Ge3SiO8 (space group C2/m) by HSE03 => theoretical Eg 3.53 eV
Li2ClI (space group R-3m), -3.6% biaxial strain in the (10-10) plane, other dimensions held by LDA => theoretical Eg 3.04 eV